First-principles data

Task: estimate the a search for hops corrected in HSE06 (with a learned potential, which alone relaxed some or all structures) result for Cs2LiTbCl6 (space group Fm-3m, cubic) (ion: Cl, by: vacancy, directions: 1).
Answer: HSE06 migration energy for vacancy-mediated Cl diffusion along the most favorable pathway 0.72 eV

Task: estimate the a search for hops corrected in HSE06 (with a learned potential, which alone relaxed some or all structures) result for Cs4VCl6 (space group R-3c, rhombohedral).
Answer: HSE06 migration energy for vacancy-mediated Cl diffusion along the most favorable pathway 0.431 eV

Task: estimate the a search for hops corrected in HSE06 (with a learned potential, which alone relaxed some or all structures) result for Rb4CdCl6 (space group R-3c, rhombohedral).
Answer: HSE06 migration energy for vacancy-mediated Cl diffusion along the most favorable pathway 0.353 eV